The band of the bend of OH bonded to Ru and Si (one mode per cell) at the reacting site after the step O-Ru(C5H5)(CO)2* + H2O → O-Ru(OH)(CO)2* + CpH (earlier: RuCpEt(CO)2 binds at O-H and loses Et as C2H6) on α-cristobalite SiO2(101) with 4.9 single silanols per nm² (1.6 nm² cell) was studied in r2SCAN+rVV10 (remark: such values missed their lab check in r2SCAN+rVV10; the product may have lower forms), where its harmonic wavenumber equals 1076 cm-1.